Computed values

r2SCAN-D4//ωB97X-D3(BJ) predicts that the gas-phase dissociative electron attachment e⁻ + NbEtF4 → NbEtF3⁻ + F (remark: not checked against measurements; a ground state's spin is unsure) has a thermochemical threshold energy at 0 K of 4.78 eV.
CCSD(T)//ωB97X-D3(BJ) gives the gas-phase dissociative electron attachment e⁻ + RhS → Rh + S⁻ (remark: not checked against measurements; some of this molecule's thresholds have a large triples correction; a ground state's spin is unsure; an atom's spin-orbit lowering may be too small) a thermochemical threshold energy at 0 K of 1.53 eV.
ωB97M-V//ωB97X-D3(BJ) predicts that the gas-phase dissociative ionization e⁻ + MoO2(NMe2) → MoO(NMe2) + O⁺ + 2 e⁻ (remark: not checked against measurements) has a thermochemical threshold energy at 0 K of 20.30 eV.
PBE0-D3(BJ)//ωB97X-D3(BJ) predicts that the H⁻ + Zn(NH2)⁺ ion-pair channel of gas-phase ZnH(NH2) under electron impact (remark: not checked against measurements) has a thermochemical threshold energy at 0 K of 10.76 eV.
r2SCAN-D4//ωB97X-D3(BJ) predicts that the electron-induced cleavage of a free C2H3 molecule into neutral CH2, the CH⁺ fragment ion and 2 outgoing electrons (parent molecule: vinyl radical) (remark: not checked against measurements) has a thermochemical threshold energy at 0 K of 18.06 eV.
CCSD(T)//ωB97X-D3(BJ) gives the gas-phase dissociative electron attachment e⁻ + CHCl → CH⁻ + Cl (remark: not checked against measurements; a ground state's spin is unsure; spin-contaminated) a thermochemical threshold energy at 0 K of 2.75 eV.
PBE0-D3(BJ)//ωB97X-D3(BJ) predicts that the gas-phase dissociative electron attachment e⁻ + Si(CH2Ph)(OMe)3 → Si(OMe)3⁻ + CH2Ph (remark: not checked against measurements) has a thermochemical threshold energy at 0 K of 2.16 eV.
B2GP-PLYP-D3(BJ)//ωB97X-D3(BJ) gives the gas-phase dissociative electron attachment e⁻ + MoCl2(OMe) → MoCl(OMe)⁻ + Cl (remark: not checked against measurements) a thermochemical threshold energy at 0 K of 2.86 eV.
r2SCAN-D4//ωB97X-D3(BJ) gives the Br⁻ + GeCl3⁺ ion-pair channel of gas-phase GeCl3Br under electron impact (remark: not checked against measurements) a thermochemical threshold energy at 0 K of 8.39 eV.
PBE0-D3(BJ)//ωB97X-D3(BJ) gives the gas-phase dissociative ionization e⁻ + Sn(dmamp) → Sn⁺ + dmamp + 2 e⁻ (dmamp: 1-dimethylamino-2-methyl-2-propoxo) (remark: not checked against measurements) a thermochemical threshold energy at 0 K of 10.74 eV.
CCSD(T)//ωB97X-D3(BJ) gives the gas-phase EI fragmentation SiHF2I + e⁻ → [SiHF2]⁺ + I + 2e⁻ (remark: not checked against measurements) a thermochemical threshold energy at 0 K of 11.67 eV.
CCSD(T)//ωB97X-D3(BJ) predicts that the gas-phase ion-pair formation e⁻ + SiH(NH2)2 → Si(NH2)2⁺ + H⁻ + e⁻ (remark: not checked against measurements) has a thermochemical threshold energy at 0 K of 9.24 eV.
ωB97M-V//ωB97X-D3(BJ) gives the gas-phase EI fragmentation HfOI + e⁻ → [HfI]⁺ + O + 2e⁻ (remark: not checked against measurements; spin-contaminated) a thermochemical threshold energy at 0 K of 14.31 eV.
B2GP-PLYP-D3(BJ)//ωB97X-D3(BJ) predicts that the gas-phase dissociative ionization e⁻ + n-C5H12 → CH3CH2CHCH2CH3⁺ + H + 2 e⁻ (parent molecule: pentane) (remark: this method's mean absolute error is over its lab check's limit) has a thermochemical threshold energy at 0 K of 11.14 eV.
ωB97M-V//ωB97X-D3(BJ) gives the gas-phase dissociative electron attachment e⁻ + 1,3,5-C6H3F3 → C6H2F3⁻ (SMILES Fc1[c]c(F)cc(F)c1) + H (parent molecule: 1,3,5-trifluorobenzene) (remark: not checked against measurements) a thermochemical threshold energy at 0 K of 2.44 eV.
r2SCAN-D4//ωB97X-D3(BJ) predicts that the gas-phase dissociative ionization e⁻ + SOCl → SO + Cl⁺ + 2 e⁻ (remark: not checked against measurements) has a thermochemical threshold energy at 0 K of 15.48 eV.
PBE0-D3(BJ)//ωB97X-D3(BJ) predicts that the CCl2 + O⁻ channel of DEA to gaseous COCl2 (remark: not checked against measurements) has a thermochemical threshold energy at 0 K of 5.88 eV.
B2GP-PLYP-D3(BJ)//ωB97X-D3(BJ) gives the dissociative (e,2e) ionization of gas-phase B(OH) to OH⁺ and neutral B (remark: not checked against measurements) a thermochemical threshold energy at 0 K of 19.61 eV.
r2SCAN-D4//ωB97X-D3(BJ) predicts that the gas-phase dissociative electron attachment e⁻ + Si(O)MeF → Si(O)Me⁻ + F (remark: not checked against measurements) has a thermochemical threshold energy at 0 K of 4.61 eV.
ωB97M-V//ωB97X-D3(BJ) predicts that the WBr2 + Br⁺ + 2e⁻ channel in the electron ionization of gas-phase WBr3 (remark: not checked against measurements) has a thermochemical threshold energy at 0 K of 15.43 eV.
ωB97M-V//ωB97X-D3(BJ) predicts that the S⁻ + PtS⁺ ion-pair channel of gas-phase PtS2 under electron impact (remark: not checked against measurements; unsure, as CCSD(T) disagrees; spin-contaminated) has a thermochemical threshold energy at 0 K of 10.16 eV.
PBE0-D3(BJ)//ωB97X-D3(BJ) gives the SeCl + Cl⁺ + 2e⁻ channel in the electron ionization of gas-phase SeCl2 (remark: not checked against measurements) a thermochemical threshold energy at 0 K of 15.48 eV.
CCSD(T)//ωB97X-D3(BJ) gives the gas-phase dissociative electron attachment e⁻ + HNEtMe → NEtMe⁻ + H (parent molecule: ethylmethylamine) (remark: not checked against measurements) a thermochemical threshold energy at 0 K of 3.33 eV.
B2GP-PLYP-D3(BJ)//ωB97X-D3(BJ) predicts that the gas-phase dissociative ionization e⁻ + TeMeBr → TeMe + Br⁺ + 2 e⁻ (remark: not checked against measurements) has a thermochemical threshold energy at 0 K of 13.79 eV.